DFT results

rev-vdW-DF2 gives near-surface diffusion of N away from the bulk in Co/Si-terminated CoSi(100) (least strongly bound atom of the N adlayer (5.1 nm⁻², 4 per cell), from its lowest-energy site within 2.15 Å below the surface to its lowest-energy adsorption site, other adatoms remaining on the surface) (remark: not checked against measurements; magnetic, but relaxed without spin; the saddle leads to a state with a displaced host atom) a ZPE-uncorrected overall barrier of 0.42 eV, a ΔZPE‡ of -0.04 eV and a frequency factor at 300 °C of 1.2e+13 s⁻¹. BEEF-vdW on rescaled rev-vdW-DF2 geometries gives H penetration into Ru(10-10) (14.4 H/nm² (10/cell), weakest-bound adatom, surface → subsurface (≤ 2.15 Å deep), most stable site of each, rest on the surface) (remark: not checked against measurements; the saddle leads to a state with another adatom moved) a ZPE-uncorrected overall barrier of 1.10 eV.